DFT results

| formula | case | method | remark | result |
|---|---|---|---|---|
| HCOOH(ads) → CHOH(ads) + O(ads) on Ru(0001) at a PF3 precoverage of 2.9 nm⁻² | slab area 1.02 × 10⁻¹⁴ cm² per cell | harmonic transition-state theory on optB88-vdW//rev-vdW-DF2 | the same calculation in rev-vdW-DF2 missed its lab check on clean surfaces' barriers | log10 of the forward rate constant in s⁻¹ (200 °C) 3.6; log10 of the forward rate constant in s⁻¹ (300 °C) 5.1; log10 of the forward rate constant in s⁻¹ (400 °C) 6.2 |
| H loss from cyclo[CCH2CH2CHCHCHCH2CH]* to the surface, giving cyclo[CCH2CH2CCHCH2CHCH]* + H*, on Ir(100) | - | harmonic transition-state theory on RPBE//rev-vdW-DF2 | - | log10 of the forward rate constant in s⁻¹ (200 °C) 8.1; log10 of the forward rate constant in s⁻¹ (300 °C) 8.9; log10 of the forward rate constant in s⁻¹ (400 °C) 9.5; log10 of the backward rate constant in s⁻¹ (300 °C, per site at unit coverages) 6.7 |
| bond cleavage in adsorbed SiHI3 yielding SiHI2* + I* on the Mo/Si termination of tetragonal MoSi2(110) | - | harmonic transition-state theory on optB88-vdW//rev-vdW-DF2 | the same calculation in rev-vdW-DF2 missed its lab check on barriers; it probably has a faster way to split; further bonds break past the saddle | log10 of the forward rate constant in s⁻¹ (200 °C) 9.3; log10 of the forward rate constant in s⁻¹ (300 °C) 9.9; log10 of the forward rate constant in s⁻¹ (400 °C) 10.3; log10 of the backward rate constant in s⁻¹ (300 °C, per site at unit coverages) 4.4; log10 of the reaction probability per collision from the gas (300 °C) 0.0 |
| SiH3N(CH3)2* → N(CH3)2* + SiH3* on I-precovered, Si-terminated NbSi2(10-12) (5.2 I/nm²) | slab area 1.53 × 10⁻¹⁴ cm² per cell | harmonic transition-state theory on RPBE//rev-vdW-DF2 | an adsorbed state may be short-lived; the layer rearranges into a higher form than its reference, and a lower one may exist; may be too fast, as any rise to the separated fragments isn't counted; further bonds break past the saddle; the reactant is unbound in this method, so this means little | log10 of the forward rate constant in s⁻¹ (200 °C) -1.3; log10 of the forward rate constant in s⁻¹ (300 °C) 1.0; log10 of the forward rate constant in s⁻¹ (400 °C) 2.6 |
| COOH* fragmentation step giving CO* + OH* on an Rh(100) slab | - | harmonic transition-state theory on RPBE//rev-vdW-DF2 | the saddle is mainly another motion than the bond's breaking | log10 of the forward rate constant in s⁻¹ (200 °C) 9.1; log10 of the forward rate constant in s⁻¹ (300 °C) 9.9; log10 of the forward rate constant in s⁻¹ (400 °C) 10.5; log10 of the backward rate constant in s⁻¹ (300 °C, per site at unit coverages) 1.9 |
| the reaction H2* → 2 H* on Mo(110) precovered with 3.6 PF3 per nm² | 1.12 nm² cell | harmonic transition-state theory on optB88-vdW//rev-vdW-DF2 | the same calculation in rev-vdW-DF2 missed its lab check on clean surfaces' barriers; it may split as it lands | log10 of the forward rate constant in s⁻¹ (200 °C) 11.8; log10 of the forward rate constant in s⁻¹ (300 °C) 12.0; log10 of the forward rate constant in s⁻¹ (400 °C) 12.2 |
| splitting of surface-bound RuF5 into adsorbed RuF4 and one fluorine adatom on the aluminum-terminated (100) face of RuAl precovered with 14.9 hydrogen atoms per square nanometer | slab area 1.07 × 10⁻¹⁴ cm² per cell | harmonic transition-state theory on r2SCAN+rVV10//rev-vdW-DF2 | the same calculation in rev-vdW-DF2 missed its lab check on clean surfaces' barriers; the layer rearranges into a higher form than its reference, and a lower one may exist; may be too fast, as any rise to the separated fragments isn't counted | log10 of the forward rate constant in s⁻¹ (200 °C) 6.7; log10 of the forward rate constant in s⁻¹ (300 °C) 7.9; log10 of the forward rate constant in s⁻¹ (400 °C) 8.8 |
| Ti5Si3(0001), Si/Ti-terminated: CO* → C* + O* | - | harmonic transition-state theory on optB88-vdW//rev-vdW-DF2 | the same calculation in rev-vdW-DF2 missed its lab check on barriers; the program warned about an electronic state | log10 of the forward rate constant in s⁻¹ (200 °C) 3.9; log10 of the forward rate constant in s⁻¹ (300 °C) 5.6; log10 of the forward rate constant in s⁻¹ (400 °C) 6.7; log10 of the reaction probability per collision from the gas (300 °C) 0.0 |
| the reaction CH3N(CH3)NH* → CH3N(CH2)NH* + H* on Pt(111) | - | harmonic transition-state theory on rev-vdW-DF2 | this method missed its lab check on barriers; the barrier may be too low, as DFT didn't follow the whole path | log10 of the forward rate constant in s⁻¹ (200 °C) 5.7; log10 of the forward rate constant in s⁻¹ (300 °C) 7.3; log10 of the forward rate constant in s⁻¹ (400 °C) 8.5; log10 of the backward rate constant in s⁻¹ (300 °C, per site at unit coverages) 6.4 |
| the reaction Co(acac)* → Co* + acac* on Co/Si-terminated CoSi2(110) | acac: acetylacetonate | harmonic transition-state theory on optB88-vdW//rev-vdW-DF2 | the same calculation in rev-vdW-DF2 missed its lab check on barriers; the barrier may be too low, as DFT didn't follow the whole path | log10 of the forward rate constant in s⁻¹ (200 °C) 6.0; log10 of the forward rate constant in s⁻¹ (300 °C) 7.1; log10 of the forward rate constant in s⁻¹ (400 °C) 7.9; log10 of the backward rate constant in s⁻¹ (300 °C, per site at unit coverages) 1.0 |
| reaction Al(CH3CH(CH2)CH3)3I* → Al(CH3CH(CH2)CH3)3* + I* on Al/Cu-terminated η2-CuAl(001) (axes b < c < a) | - | harmonic transition-state theory on RPBE//rev-vdW-DF2 | - | log10 of the forward rate constant in s⁻¹ (200 °C) 10.2; log10 of the forward rate constant in s⁻¹ (300 °C) 10.7; log10 of the forward rate constant in s⁻¹ (400 °C) 11.0 |
| reaction tmm* → CH2CCH2* + CH2* on Hf/N-terminated HfN(100) | tmm: trimethylenemethane | harmonic transition-state theory on r2SCAN+rVV10//rev-vdW-DF2 | the same calculation in rev-vdW-DF2 missed its lab check on barriers | log10 of the forward rate constant in s⁻¹ (200 °C) -7.0; log10 of the forward rate constant in s⁻¹ (300 °C) -3.4; log10 of the forward rate constant in s⁻¹ (400 °C) -0.9; log10 of the backward rate constant in s⁻¹ (300 °C, per site at unit coverages) 6.1 |
| reaction Al(N(CH3)2)3I* → Al(N(CH3)2)3* + I* on Al/Cu-terminated θ-CuAl2(101) | - | harmonic transition-state theory on optB88-vdW//rev-vdW-DF2 | the same calculation in rev-vdW-DF2 missed its lab check on barriers | log10 of the forward rate constant in s⁻¹ (200 °C) 7.3; log10 of the forward rate constant in s⁻¹ (300 °C) 8.4; log10 of the forward rate constant in s⁻¹ (400 °C) 9.1; log10 of the backward rate constant in s⁻¹ (300 °C, per site at unit coverages) 3.2 |
| TaF5* → TaF4* + F* step on TaSi2(10-12) with Si termination and 15.7 F per nm² preadsorbed | slab area 1.53 × 10⁻¹⁴ cm² per cell | harmonic transition-state theory on optB88-vdW//rev-vdW-DF2 | the same calculation in rev-vdW-DF2 missed its lab check on clean surfaces' barriers; the surface itself rearranges; the layer rearranges into a lower form than its reference; an adsorbed state may be short-lived; it may split as it lands; the layer has a lower arrangement that the search missed; counts from the reactant's rearranged layer; the search may have missed a lower arrangement of the layer; may include a further rebuilding of the surface; may be too fast, as any rise to the separated fragments isn't counted | log10 of the forward rate constant in s⁻¹ (200 °C) 6.3; log10 of the forward rate constant in s⁻¹ (300 °C) 7.3; log10 of the forward rate constant in s⁻¹ (400 °C) 8.1 |
| dissociation of adsorbed Al(CH2CHCH2)(C2H5) into adsorbed Al(CH2CHCH2) and C2H5 on the Al-terminated NiAl(100) surface | - | harmonic transition-state theory on rev-vdW-DF2 | this method missed its lab check on barriers; the barrier may be far too high, as the path may not begin at the reactant's lowest pose | log10 of the forward rate constant in s⁻¹ (200 °C) 1.8; log10 of the forward rate constant in s⁻¹ (300 °C) 3.6; log10 of the forward rate constant in s⁻¹ (400 °C) 4.9; log10 of the backward rate constant in s⁻¹ (300 °C, per site at unit coverages) 2.2 |